- Bi2 Mg1 Sn1 (space group I$\bar{4}$2d), $\mathrm{Pb_{Sn}}$ center, 10% Pb: vdW-DF-cx calculated highest occupied to lowest unoccupied eigenvalue gap 0.000 eV